crystal; symmetry; system; functional; result
WC-type tungsten mononitride; -; F_N, 12.5% F-doped; PBEsol; density of states within about 0.4 eV of the Fermi energy 0.423 states/eV per atom
La1 Pd1; Pnma; Zr_La, 6.25% Zr-doped; HSE06; density of states within about 0.4 eV of the Fermi energy 0.597 states/eV per atom
Al1 As3 In4 Sb2; Cm; -; PET-MAD-S 1.6 (machine-learned potential); "modulus of rigidity (Hill average) 25.37 GPa; VRH-averaged elastic modulus E 65.39 GPa; Voigt-Reuss-Hill Poisson ratio ν_VRH 0.289; empirically estimated Vickers hardness 3.831 GPa; isotropic aggregate VP 3.995 km s⁻¹; speed of sound (shear waves, polycrystal) 2.178 km s⁻¹"
Hg1 S3 Se1 Zn3; R3m; -; PBEsol; "hole effective mass (harmonic mean over directions) 0.284 m0; modulus of rigidity (Hill average) 26.47 GPa; VRH-averaged elastic modulus E 70.43 GPa; C11 107.2 GPa; C12 48.64 GPa"